DFT results

With GGA-PBE, we obtain for the (001) surface plane of C11b Hf2Cu (22.3 Å film) a density of states within about 0.2 eV of the Fermi level of 1.159 states/eV per atom.

With PET-OMat-S (machine-learned potential), we obtain for the (001) surface of gamma-TiCu in P4/nmm (17.8 Å film) a surface energy of 2.38 J/m2.

With GGA-PBEsol, we obtain for the (100) surface plane of BaSrBi in No. 44 (10.3 Å film) a work function of 2.37 eV.

With SevenNet-0 (machine-learned potential), we obtain for the (100) surface of Y2BiO2 in I4/mmm (3.9 Å film) a surface energy of 0.70 J/m2.